First-principles data

We ran r2SCAN+rVV10 on tetragonal BaWO$_{4}$ (001) on perovskite CaSnO$_{3}$ (010) and found that its work of interfacial separation is 1.45 J m-2, its shortest interfacial contact distance is 2.21 angstrom and its interface dipole is -0.652 eV.
We ran r2SCAN+rVV10 on α-SrTa$_{2}$O$_{6}$ (100) on orthorhombic BaTiO$_{3}$ (010) and found that its work of interfacial separation is 2.45 J m-2, its shortest interfacial contact distance is 2.08 angstrom and its interface dipole is 0.647 eV.